Calculated properties

Q: What does one-shot HSE06 on r²SCAN+rVV10 orbitals and geometries give for a free-standing (211) film of 2 cation layers cut from antipolar orthorhombic (Pbca) HfO2 (indexed on a 10.0 × 5.2 × 5.0 Å cell, bare) (remark: not checked against measurements; it may have no barrier to the lower form; only metastable)?
A: The surface energy per unit area (mean of both faces) is 1.24 J m-2 and the E − E(bulk monoclinic P21/c) is 922.3 meV per cation.